* O3≡Si• dangling bond near the SiO2/Si0.75Ge0.25(001) interface, with the Si0.75Ge0.25 pseudomorphically strained to Si, 3.6 Å into the amorphous SiO2 from interface 2, total charge 0, reaction: Si-H + H2S → Si-SH + H2: r²SCAN (remark: one path at one site in one model; not checked against measurements) reactant-state energy measured from the neutral passivated site and a gas-phase H2S molecule at infinite separation 0.08 eV, TS energy vs. isolated neutral passivated site + H2S(g) 1.78 eV